Calculated properties

crystal; symmetry; functional; d ln M/d ln V; hydrostatic bulk modulus [GPa]
Mn2C; P-31m; r2SCAN; 1.10; 167
Y2MnNi4P3; P-4m2; r2SCAN; 0.50; 146